DFT results

Compound; Space group; Theory; Remark; Energy of mixing from SnCo3Ge2 and SiCo3Ge2 in the P6/mmm structure [meV/atom]
SnSiCo6Ge4; #191; MS-PBEl; doubtful: it includes the strain energy of another functional's geometry; 23.30